First-principles data

At the LDA level, a neutral Mg-on-Zn antisite in MgZnF4 (Cmmm) (24-atom cell) shows a mean outward displacement of first-shell atoms from the defect site of -0.034 Å and a maximum host-atom displacement of 0.043 Å.
According to GGA-PBEsol, a neutral Pd-on-In antisite in Pd2InSb (P4/mmm) (32-atom cell) has a mean outward displacement of first-shell atoms from the defect site of 0.081 Å and a maximum host-atom displacement of 0.168 Å.
At the r2SCAN+D3(BJ) level, a neutral missing S atom (V_S) (next to 3 W) in tantalum tungsten sulfide TaWS4 (P-6m2) (24 atoms/cell) shows a mean outward displacement of first-shell atoms from the defect site of -0.032 Å and a maximum host-atom displacement of 0.036 Å.
At the GGA-PBEsol level, a neutral missing Ag atom (V_Ag) (next to 8 Ag and 5 Cu) in Ag-Cu-Al compound Ag2Cu2Al (I4mm) (25 atoms/cell) shows a mean outward displacement of first-shell atoms from the defect site of -0.060 Å and a maximum host-atom displacement of 0.227 Å.
At the PBE+D3(BJ) level, a neutral missing Mo atom (V_Mo) (site 2 of 3) in Mo3WSTe7 (Pm) (48 atoms/cell) shows a mean outward displacement of first-shell atoms from the defect site of -0.058 Å and a maximum host-atom displacement of 0.327 Å.
According to GGA-PBEsol, neutral antisite S on the Li sublattice (S_Li) in lithium aluminum disulfide (P3m1) (36 atoms/cell) has a mean outward displacement of first-shell atoms from the defect site of 0.112 Å and a maximum host-atom displacement of 0.152 Å.
According to GGA-PBEsol, a neutral Ge vacancy (next to 2 Ge, 1 Mo, 3 Si and 4 W) in W2Mo2Ge3Si5 (Pm) (24-atom cell) has a mean outward displacement of first-shell atoms from the defect site of -0.056 Å and a maximum host-atom displacement of 0.199 Å.
According to GGA-PBEsol, a neutral missing Al atom (V_Al) (next to 6 Al, 3 Nb and 3 Ti) in titanium niobium aluminum carbide TiNb2AlC2 (P3m1) (48 atoms/cell) has a mean outward displacement of first-shell atoms from the defect site of -0.013 Å and a maximum host-atom displacement of 0.084 Å.
According to GGA-PBE, neutral antisite Ti on the Hf sublattice (Ti_Hf) in titanium hafnium oxide TiHfO4 (Pmma) (24 atoms/cell) has a mean outward displacement of first-shell atoms from the defect site of -0.108 Å and a maximum host-atom displacement of 0.110 Å.
According to GGA-PBEsol, a neutral missing N atom (V_N) (next to 4 In, 1 Sc and 1 Y) in yttrium scandium indium nitride YScInN3 (I4mm) (30 atoms/cell) has a mean outward displacement of first-shell atoms from the defect site of 0.007 Å and a maximum host-atom displacement of 0.095 Å.
At the r²SCAN level, neutral antisite Ge on the Pt sublattice (Ge_Pt) (site 3 of 5) in PdPt7GeSi7 (Pm) (32 atoms/cell) shows a mean outward displacement of first-shell atoms from the defect site of 0.059 Å and a maximum host-atom displacement of 0.299 Å.
According to GGA-PBE, a neutral missing Zn atom (V_Zn) in magnesium zinc oxide MgZnO2 (P4/mmm) ((001)-oriented, in-plane biaxial strain of +3%, supercell size 32 atoms) has a mean outward displacement of first-shell atoms from the defect site of 0.156 Å and a maximum host-atom displacement of 0.175 Å.
According to GGA-PBEsol, a neutral O vacancy in rutile SnO2 (P42/mnm) (24-atom cell) has a mean outward displacement of first-shell atoms from the defect site of -0.060 Å and a maximum host-atom displacement of 0.076 Å.
According to GGA-PBEsol, a neutral Ga-on-In antisite (site 1 of 4) in In4GaAs4Sb (Cm) (30-atom cell) has a mean outward displacement of first-shell atoms from the defect site of -0.133 Å and a maximum host-atom displacement of 0.153 Å.
According to GGA-PBE, a neutral missing Cu atom (V_Cu) (next to 4 As, 4 Co and 1 Sb) in Co2Cu2AsSb (P4mm) (24 atoms/cell) has a mean outward displacement of first-shell atoms from the defect site of -0.019 Å and a maximum host-atom displacement of 0.041 Å.
According to GGA-PBE, a neutral missing In atom (V_In) in scandium indium nitride ScInN2 (R-3m) (28 atoms/cell) has a mean outward displacement of first-shell atoms from the defect site of 0.135 Å and a maximum host-atom displacement of 0.135 Å.